We ran r2SCAN + spin-orbit coupling on rhombohedral bismuth chromium sulfide BiCrS₂ [R3̄m] and found that its Cr orbital moment for magnetization along the c axis is -0.019 μ_B.
We ran r2SCAN + spin-orbit coupling on orthorhombic CrNiIr₂ intermetallic [Pmmm] and found that its Ni orbital moment for magnetization along the c axis is 0.023 μ_B, its Ir orbital moment for magnetization along the c axis is 0.038 μ_B and its orbital magnetic moment of iridium with spins along the b axis is 0.033 μ_B.
We ran r2SCAN + spin-orbit coupling on tetragonal CrNi₁₅Al₄ intermetallic [P4/mmm] and found that its Cr orbital moment for magnetization along the c axis is 0.002 μ_B and its mL(Cr) with spins along the a direction is -0.003 μ_B.
When tetragonal MnGe₂O₆ [P4₂/mnm] is calculated with r2SCAN + spin-orbit coupling, the Mn orbital moment for magnetization along the c axis is -0.014 μ_B and the mL(Mn) with spins along the a direction is -0.015 μ_B.